Within PBEsol, an ultrathin sheet of TaS$_2$ (2L, parallel, top-layer S over bottom-layer Ta) is found to have an electronic DOS in a window of about ±0.2 eV centered on the Fermi energy of 0.717 states/eV per atom. An ultrathin sheet of FeBr$_2$ (parallel bilayer, Br-on-Br stacking) was studied in rev-vdW-DF2, where its electronic DOS in a window of about ±0.2 eV centered on the Fermi energy equals 0.935 states/eV per atom, its spin polarization P close to the Fermi level equals -100 %, its maximum local spin moment equals 3.451 μB and its interlayer binding energy of the bilayer equals 0.163 J/m^2. Within PBE+D3(BJ), an ultrathin sheet of In$_2$Te$_3$ (2L, parallel, top-layer Te over bottom-layer In) is found to have an electronic DOS in a window of about ±0.2 eV centered on the Fermi energy of 0.523 states/eV per atom and an interlayer binding energy of the bilayer of 0.358 J/m^2. Within optB88-vdW, an ultrathin sheet of TiSe$_2$ (bilayer, parallel stacking, Se above subsurface Se) is found to have an electronic DOS in a window of about ±0.2 eV centered on the Fermi energy of 0.211 states/eV per atom and an interlayer binding energy of the bilayer of 0.372 J/m^2. An ultrathin sheet of HfSTe (bilayer, one layer rotated by 180°, Te directly above Te) was studied in PBE+D3(BJ), where its electronic DOS in a window of about ±0.2 eV centered on the Fermi energy equals 0.229 states/eV per atom and its interlayer binding energy of the bilayer equals 0.399 J/m^2. Within rSCAN, an ultrathin sheet of ZrSeTe (bilayer, one layer rotated by 180°, Se directly above Te) is found to have an electronic DOS in a window of about ±0.2 eV centered on the Fermi energy of 0.185 states/eV per atom. A sheet of ZrTe2 (two layers, turned 180°, Te over a deeper Te) was studied in r2SCAN, where its electronic DOS in a window of about ±0.2 eV centered on the Fermi energy equals 0.281 states/eV per atom. Within PBE+D3(BJ), an ultrathin sheet of Ce$_2$TeI$_2$ (parallel bilayer, I-on-I stacking) is found to have an electronic DOS in a window of about ±0.2 eV centered on the Fermi energy of 2.596 states/eV per atom, a spin polarization P close to the Fermi level of 80.81 %, a maximum local spin moment of 1.034 μB and an interlayer binding energy of the bilayer of 0.175 J/m^2. An ultrathin sheet of NbS$_2$ (bilayer, 180° twist, S above a hollow site) was studied in r2SCAN, where its electronic DOS in a window of about ±0.2 eV centered on the Fermi energy equals 0.821 states/eV per atom.